{"formula": "hexagonal BaMgCu2", "sg": "P63/mmc", "case": "(11-20) slab, thickness t = 9.0 Å", "xc": "HSE12", "calculated VBM–CBM gap [eV]": 0.00}
{"formula": "NbRhAl2", "sg": "P4/mmm", "case": "(110) surface, 10.4 Å film", "xc": "DFT (LDA)", "calculated VBM–CBM gap [eV]": 0.00}
{"formula": "tetragonal Fe5CoNi4", "sg": "P4/mmm", "case": "(110) slab, thickness t = 3.5 Å", "xc": "DFT-HSE06", "calculated VBM–CBM gap [eV]": 0.00}
{"formula": "Si4CGe3", "sg": "Cm", "xc": "HISS", "calculated VBM–CBM gap [eV]": 0.00}
{"formula": "tetragonal HfVGe", "sg": "P4/nmm", "case": "(001) slab, thickness t = 21.6 Å", "xc": "DFT-PBEsol", "calculated VBM–CBM gap [eV]": 0.00}
{"formula": "orthorhombic Na2PtS2", "sg": "Immm", "xc": "rSCAN", "calculated VBM–CBM gap [eV]": 0.94}
{"formula": "PbClI", "sg": "P3m1", "xc": "r2SCAN+rVV10", "calculated VBM–CBM gap [eV]": 2.95}
{"formula": "tetragonal Ta4Rh5", "sg": "I4/mmm", "case": "(100) slab, thickness t = 16.8 Å", "xc": "BEEF-vdW", "calculated VBM–CBM gap [eV]": 0.00}